Computed values

formula & system & method & remark & result \\
\hline
wurtzite AlN(0001) thin-film capacitor with its top and bottom Cu(111) electrodes shorted together & 8 cation planes thick, fcc Cu strained to fit the film, abrupt single-domain model, at the interface that the polarization points toward & r2SCAN+rVV10 & not checked against measurements & areal density of contacts from the film's Al to the electrode's Cu 26.7 per nm²; shortest length of contacts from the film's Al to the electrode's Cu 2.49 Å; mean length of contacts from the film's Al to the electrode's Cu 2.72 Å \\
a shorted capacitor of wurtzite Al0.75Y0.25N (0001) between Cu(111) electrodes & 8 cation planes thick, ordered alloy with zigzag chains of the rarer cation, fcc Cu strained to fit the film, abrupt single-domain model, at the interface that the polarization points toward & r2SCAN+rVV10 & not checked against measurements & areal density of contacts from the film's Al to the electrode's Cu 18.8 per nm²; shortest length of contacts from the film's Al to the electrode's Cu 2.56 Å; mean length of contacts from the film's Al to the electrode's Cu 2.71 Å; areal density of contacts from the film's Y to the electrode's Cu 18.8 per nm²; shortest length of contacts from the film's Y to the electrode's Cu 2.67 Å; mean length of contacts from the film's Y to the electrode's Cu 3.27 Å \\